Computed values

| formula | space group | case | functional | remark | result |
|---|---|---|---|---|---|
| clean GaN(10-10) slab | - | Al atom (in C4H10AlO; bonded to O and C, and to 2 N and Ga of the surface) of reacted AlMe2(OiPr) (split into C4H10AlO (on Ga and N) and CH3 (on Ga)), coverage 1.01 per nm² | r2SCAN on r2SCAN+rVV10 geometries | other products may be lower | Bader charge of Al (ground state) 2.37 e; Bader charge of Al (with the core hole, counting its charge) 2.51 e; adsorbate's gain of Bader electrons with the core hole (which overstates the charge transfer) 0.45 |
| baddeleyite (ZrO2) | - | silicon incorporated on the zirconium sublattice complexed with aluminum incorporated on the zirconium sublattice, charge -1, atom: Al with 6 O at 1.86 to 2.00 Å, part of the defect | r²SCAN | - | Bader charge of Al (ground state) 2.52 e |
| α-Al2O3 | R-3c | zirconium incorporated on the aluminum sublattice complexed with fluorine incorporated on the oxygen sublattice, charge -2 | r²SCAN | - | Bader charge of Al (one atom 1.9 Å from the defect's centre) 2.04 e; Bader charge of Al (one atom 2.2 Å from the defect's centre) 2.30 e; Bader charge of O (one atom 2.3 Å from the defect's centre) -1.59 e; Bader charge of O (one atom 2.5 Å from the defect's centre) -1.63 e; Bader charge of Al (one atom 2.5 Å from the defect's centre) 1.92 e; Bader charge of O (one atom 2.6 Å from the defect's centre) -1.62 e |
| hexagonal NbB2 | P6/mmm | aluminum diffusion via vacancies, on Nb's site, paired with a vacancy of Nb | r²SCAN | - | Bader charge of Al (at the transition state) 2.24 e; magnetic moment of Al (at the transition state) 0 μB; relaxation volume (at the transition state) 1.1 Å³; shortest Al-B distance (at the transition state) 2.22 Å; shortest Al-Nb distance (at the transition state) 2.48 Å |